When Mg2Au3Sb (P-3m1) (lattice fixed to that of Mg2Ir3Sb) is calculated with r2SCAN, the average nearest-neighbor distance is 2.626 Å and the average distance from the Au site to its first coordination shell is 2.880 Å.